DFT results

H-terminated Ge(110) (one H per surface Ge atom), etch step (*Ge)(*GeH)2Ge(OH) + H2O(g) + NH3(g) → (*Ge)(*GeH)Ge(OH)2 + *GeH2 + NH3(g) (H2O breaking the Ge-Ge chain bond, with NH3 as the proton's relay), cell area 1.36 nm² by r2SCAN+rVV10 => length of the new Ge-O bond in the product 1.80 Å, length of the new Ge-H bond in the product 1.53 Å